crystal; symmetry; method; result
RhF4; Fdd2; r2SCAN shifted to the HSE06 gap; "refractive index at 589 nm for light polarized along a 3.27; n_b(589 nm) 4.16; n (E ∥ c, λ = 589 nm) 2.47"
monoclinic CaTiF₅; #14; r2SCAN+U shifted to the HSE06 gap; "index of refraction at 589 nm for light polarized 8° from the c-axis 1.47; refractive index at 589 nm nearly normal to the bc plane 1.48; n_b(589 nm) 1.48"
RaSr2Bi2; P-3m1; r2SCAN shifted to the HSE06 gap + SOC; "n_⊥c (λ = 589 nm) 3.26; n (E ∥ c, λ = 589 nm) 3.72"
monoclinic Rb₂YBiO₄; #10; r2SCAN shifted to the HSE06 gap + SOC; "refractive index along c* at a wavelength of 589 nm 2.09; n_b(589 nm) 2.22; refractive index at 589 nm for light polarized along a 2.26"
monoclinic Cs₂NpSe₃; #12; r2SCAN+rVV10 shifted to the HSE06 gap; "refractive index at 589 nm nearly normal to the ab plane 2.36; refractive index at 589 nm in a direction 40° from the a axis 2.76; refractive index for 589 nm light polarised at an angle of 40° to the b-axis 2.78"
orthorhombic Na₄AgBr₅; #71; r2SCAN+rVV10 shifted to the HSE06 gap; "refractive index at 589 nm for light polarized along a 1.81; n_b(589 nm) 1.83; n (E ∥ c, λ = 589 nm) 1.81"
orthorhombic BaYb₂NiO₅; #71; r2SCAN+U shifted to the HSE06 gap; "refractive index at 589 nm for light polarized along a 2.01; n_b(589 nm) 2.05; n (E ∥ c, λ = 589 nm) 2.11"
orthorhombic FePaF₆; #71; r2SCAN+U shifted to the HSE06 gap; "refractive index at 589 nm for light polarized along a 1.44; n_b(589 nm) 1.43; n (E ∥ c, λ = 589 nm) 1.44"